Ru2HgSi (ruthenium mercury silicide) (space group P4/mmm) by GGA-PBEsol (remark: without LO-TO splitting) → highest zone-center phonon frequency 338 cm-1
MnP-type IrSi (space group Pnma), (001) surface, 6.3 Å film by GGA-PBEsol → density of states within about 0.2 eV of the Fermi level 0.481 states/eV per atom
L10 PdNi, (110) face, 5.6 Å thick film by r²SCAN+rVV10 → net magnetic moment 0.64 μB/atom
intermetallic FeCo2Ni2, (100)-oriented slab, ~11 Å thick, indexed on the ordered crystal's axes by r²SCAN → work function 4.56 eV
ZnSiAsSb (space group R3m), (11-20) face, 8.2 Å thick film by GGA-PBE → electron affinity 4.37 eV
ordered In0.6Al0.4N (space group Cm) by PET-OMAD-S (machine-learned potential) → formation energy -0.56 eV/atom
InGaAlAs3 (indium gallium aluminum arsenide) (space group Imm2) by GGA-PBE → lowest optical phonon at the zone centre (negative if imaginary) 57.73 cm⁻¹
Ti2W2Cu (space group Cm), neutral Cu vacancy, 25-atom cell, from the pure elements by GGA-PBEsol → formation energy 1.76 eV